Computed values

polar orthorhombic hafnium(IV) oxide (space group Pca21), Ta substituting for Hf paired with Sc substituting for Hf; HSE (remark: some electrons of Sc_Hf–Ta_Hf(-8) may be the host's own; Sc_Hf–Ta_Hf(-8) may not be converged; some electrons of Ta_Hf(-5) may be the host's own; Ta_Hf(-5) may not be converged); binding energy (positive if they attract) (Fermi level at the conduction band's bottom) -0.38 eV
β-Ga2O3 (space group C2/m), Be on Ga's site next to N on O's site; HSE; binding energy (positive if they attract) (Fermi level at mid-gap) -0.10 eV; binding energy (positive if they attract) (Fermi level at the conduction band's bottom) -0.95 eV; binding energy (positive if they attract) (between neutral defects) 0.70 eV
wurtzite AlN (space group P63mc), Ga on Al's site next to S on N's site; r²SCAN; binding energy (positive if they attract) (Ga_Al(0) + S_N(+1) → Ga_Al–S_N(+1)) 0.15 eV; binding energy (positive if they attract) (Ga_Al(0) + S_N(0) → Ga_Al–S_N(0)) 0.27 eV
α-quartz SiO2 (space group P3221), Zr on Si's site next to interstitial Na; HSE; binding energy (positive if they attract) (Zr_Si(0) + Na_i(+1) → Zr_Si–Na_i(+1)) 0.16 eV